Calculated properties

| Formula | Space group | System | Theory | Remark | Result |
|---|---|---|---|---|---|
| CdSc2Zr | P4/mmm | +2.25% biaxial strain in the (001) plane | DFT (r2SCAN) | - | N(E) within ~0.2 eV of E_F 0.929 states/eV per atom; average electron speed at the Fermi level 2.515 10⁵ m/s; average in-plane stress (tensile positive) 1.729 GPa |
| Tl2PBi | I-42d | - | r2SCAN+rVV10 | - | N(E) within ~0.2 eV of E_F 0.099 states/eV per atom |
| InCuAu2 | P4/mmm | keeping the Ni2CuIn lattice | PBEsol+SOC | - | N(E) within ~0.2 eV of E_F 0.249 states/eV per atom |
| NiPtCoSi3 | Pmm2 | ε_biax = -0.5% in the (100) plane | DFT (r2SCAN) | - | N(E) within ~0.2 eV of E_F 0.521 states/eV per atom; strain-induced change in total energy 0.241 meV per atom; average in-plane stress (tensile positive) -0.418 GPa |
| Cu2Cd2PAs | P-6m2 | - | DFT (LDA) | - | N(E) within ~0.2 eV of E_F 0.270 states/eV per atom |
| In4NSb3 | R3m | at 3 gigapascals | GAM | - | N(E) within ~0.2 eV of E_F 0.179 states/eV per atom |
| Mg2RhCuO6 | R3 | +2% uniaxial strain along [11-20] | DFT-PBEsol | doubtful: the average over energy may be far from the value at the Fermi level itself, and can even change the other way | N(E) within ~0.2 eV of E_F 0.662 states/eV per atom |
| BiTi2Sb3 | Fmm2 | - | GAM | - | N(E) within ~0.2 eV of E_F 0.476 states/eV per atom |